crystal & symmetry & functional & remark & result \\
\hline
GeSiO4 & C2 & SevenNet-l3i5 (machine-learned potential) & without LO-TO splitting & highest zone-center phonon frequency 1124 cm⁻¹ \\
MgZnSSe & P3m1 & PBEsol & - & volume 22.5 Å³ per atom \\